DFT results

With r2SCAN+rVV10, we obtain for a V atom (in Cl2OV; bonded to O and 2 Cl, and to 3 O of the surface) of the adsorbed product of the step O-H* + VOCl3 → O-VOCl2* + HCl on hydroxylated α-Al$_{2}$O$_{3}$(0001) termination with 15.3 μ-OH/nm² (θ = 0.73 nm⁻²) (remark: the product may have lower forms) a d_V-O of 1.58 Å, a shortest V-Cl bond distance of 2.24 Å, a longest V-Cl bond distance of 2.29 Å, a shortest adsorbate–surface V–O distance of 1.79 Å, a maximum V–O bond distance to the substrate of 2.31 Å and a height relative to the topmost heavy atom of the surface before adsorption of 1.5 Å.